{"compound": "PdTe", "space_group": "R3m, No. 160", "method": "r2SCAN", "reflectance at 450 nm [%]": 59, "reflectance at 550 nm [%]": 60, "reflectance at 633 nm [%]": 60, "reflectance at 650 nm [%]": 60}
{"compound": "CrZn₆", "space_group": "Fm3̄m, No. 225", "method": "r2SCAN", "reflectance at 450 nm [%]": 63, "reflectance at 550 nm [%]": 61, "reflectance at 633 nm [%]": 62, "reflectance at 650 nm [%]": 61}
{"compound": "D03 Fe₃Ga", "method": "r2SCAN", "reflectance at 450 nm [%]": 50, "reflectance at 550 nm [%]": 58, "reflectance at 633 nm [%]": 57, "reflectance at 650 nm [%]": 57}
{"compound": "ZnAlF₆", "space_group": "R3̄, No. 148", "method": "r2SCAN", "reflectance at 450 nm [%]": 0.0, "reflectance at 550 nm [%]": 5, "reflectance at 633 nm [%]": 12, "reflectance at 650 nm [%]": 14}
{"compound": "Sc₄Mg₃Pd", "space_group": "P4/mmm, No. 123", "method": "r2SCAN", "reflectance at 450 nm [%]": 51, "reflectance at 550 nm [%]": 51, "reflectance at 633 nm [%]": 53, "reflectance at 650 nm [%]": 54}
{"compound": "Mn₂Fe₄Al₂C", "space_group": "P4/mmm, No. 123", "method": "r2SCAN", "reflectance at 450 nm [%]": 47, "reflectance at 550 nm [%]": 54, "reflectance at 633 nm [%]": 56, "reflectance at 650 nm [%]": 57}
{"compound": "ordered Ba₀.₂₅Sr₀.₇₅Zn₂", "space_group": "P3m1, No. 156", "method": "r2SCAN", "reflectance at 450 nm [%]": 58, "reflectance at 550 nm [%]": 62, "reflectance at 633 nm [%]": 64, "reflectance at 650 nm [%]": 63}
{"compound": "ScInGe", "space_group": "Cmcm, No. 63", "method": "r2SCAN", "reflectance at 450 nm [%]": 58, "reflectance at 550 nm [%]": 56, "reflectance at 633 nm [%]": 56, "reflectance at 650 nm [%]": 56}